Computed values

quaternary Heusler CrFeCoGe (F-43m, #216), (001) in-plane biaxial strain of +1.6%; MACE-MPA-0 (machine-learned potential); energy relative to the unstrained structure: 2.109 meV/atom; average in-plane normal stress (+ tensile, − compressive): 1.969 GPa